* gaseous AlH(SiMe3), name: hydrido(trimethylsilyl)aluminium: ωB97X-D3(BJ) Hirshfeld charge on Al 0.21 e, Hirshfeld net atomic charge of the lone H substituent at the central Al -0.17 e, Hirshfeld charge on the trimethylsilyl ligand -0.04 e, Hirshfeld spin density on Al 0.77, Hirshfeld spin population of the monatomic H ligand on the central Al 0.06, Hirshfeld spin population on the trimethylsilyl ligand 0.17
* gaseous AlCpH⁻, singlet, rearranged, anion of: (cyclopentadienyl)hydridoaluminium: ωB97X-D3(BJ) Hirshfeld charge on Al -0.10 e
* gaseous AlH(SH), name: hydrido(sulfanyl)aluminium: ωB97X-D3(BJ) Hirshfeld charge on Al 0.31 e, Hirshfeld net atomic charge of the lone H substituent at the central Al -0.15 e, Hirshfeld charge on the SH ligand -0.16 e, Hirshfeld spin density on Al 0.79, Hirshfeld spin population of the monatomic H ligand on the central Al 0.10, Hirshfeld spin population on the sulfanyl ligand 0.11
* gaseous AlMe(tBu), name: (tert-butyl)(methyl)aluminium: ωB97X-D3(BJ) Hirshfeld charge on Al 0.35 e, Hirshfeld fragment charge of the CH3 ligand -0.19 e, Hirshfeld charge of the tBu ligand -0.16 e, Hirshfeld spin density on Al 0.76, net Hirshfeld spin population (α − β) on Me 0.10, Hirshfeld spin population on the tert-butyl ligand 0.14
* gaseous AlH2(SH)⁺, doublet, cation of: dihydrido(sulfanyl)aluminium: ωB97X-D3(BJ) Hirshfeld charge on Al 0.71 e, Hirshfeld partial charge of each terminal H ligand at the Al center -0.09 e, Hirshfeld charge on the SH ligand 0.46 e, Hirshfeld spin density on Al 0.03, Hirshfeld spin density on each terminal H of the central Al atom 0.02, Hirshfeld spin population on the sulfanyl ligand 0.93
* gaseous AlCl(NiPr2)⁺, singlet, cation of: chloro(diisopropylamido)aluminium: ωB97X-D3(BJ) Hirshfeld charge on Al 0.71 e, Hirshfeld charge on Cl -0.07 e, Hirshfeld charge on the diisopropylamido ligand 0.36 e
* gaseous AlMe2(OSiMe3)⁻, doublet, anion of: dimethyl(trimethylsiloxo)aluminium: ωB97X-D3(BJ) (remark: the ion is at best metastable) Hirshfeld charge on Al 0.14 e, least positive Hirshfeld (stockholder) charge on one coordinated methyl group -0.34 e, most positive sum of stockholder (Hirshfeld) atomic charges over one methyl ligand -0.33 e, Hirshfeld charge on the trimethylsiloxo ligand -0.47 e, Hirshfeld spin density on Al 0.74, Hirshfeld N_α − N_β for each methyl ligand 0.09
* gaseous AlCl(NMe2)2⁻, doublet, anion of: chlorobis(dimethylamido)aluminium: ωB97X-D3(BJ) Hirshfeld charge on Al 0.18 e, Hirshfeld charge on Cl -0.38 e, net charge on each dimethylamido ligand from Hirshfeld population analysis -0.40 e, Hirshfeld spin density on Al 0.72, Hirshfeld spin density on Cl 0.07, spin population per NMe2 group (Hirshfeld) 0.10
* gaseous AlCl3(thf)⁻, doublet, in loosely held pieces, anion of: trichloro(tetrahydrofuran)aluminium: ωB97X-D3(BJ) (remark: the ion is at best metastable) Hirshfeld charge on Al 0.12 e, Hirshfeld charge on each Cl atom -0.34 e, Hirshfeld spin density on Al 0.76, Hirshfeld spin population on each Cl atom 0.08
* gaseous AlCl(OEt)⁺, singlet, cation of: chloro(ethoxo)aluminium: ωB97X-D3(BJ) Hirshfeld charge on Al 0.87 e, Hirshfeld charge on Cl -0.03 e, Hirshfeld partial charge of the ethoxo group 0.17 e
* gaseous Al(OH2), name: aquaaluminium: ωB97X-D3(BJ) (remark: a structure keeps a stray imaginary mode; the neutral has a lower form) Hirshfeld charge on Al -0.19 e, Hirshfeld charge on the aqua ligand 0.19 e, Hirshfeld spin density on Al 0.95, Hirshfeld spin population on the aqua ligand 0.06
* gaseous AlMe3(SMe2)⁻, doublet, in loosely held pieces, anion of: (dimethyl sulfide)trimethylaluminium: ωB97X-D3(BJ) Hirshfeld charge on Al 0.37 e, Hirshfeld spin density on Al 0.00
* gaseous AlH(SH)⁺, singlet, cation of: hydrido(sulfanyl)aluminium: ωB97X-D3(BJ) Hirshfeld charge on Al 0.93 e, Hirshfeld net atomic charge of the lone H substituent at the central Al -0.04 e, Hirshfeld charge on the SH ligand 0.11 e